First-principles data

formula	space group	case	method	remark	total magnetic moment per atom [μB per atom]
Cs2MnF2I4	I4/mmm	-	r2SCAN	-	0.3
Co<sub>3</sub>As (cobalt arsenide)	Pm-3n	-	HISS	-	1.5
ZrRu<sub>2</sub>N (zirconium ruthenium nitride)	P4/nmm	on the lattice of ZrNb2N	vdW-DF2	-	0.2
CrZnO<sub>2</sub> (chromium zinc oxide)	R-3m	-	TM	-	0.6
BaCuF6	R-3m	-	HSE06	-	0.1
intermetallic GdPd<sub>2</sub>Al<sub>3</sub>	P6/mmm	-	rVV10+U	-	1.2
La2TbAg	P4/mmm	-	HSE03	-	1.9
intermetallic Co<sub>2</sub>Pt<sub>3</sub>Pd<sub>2</sub>	C2/m	spins alternating (010) planes	r2SCAN	doubtful: the cell isn't fully relaxed	0.0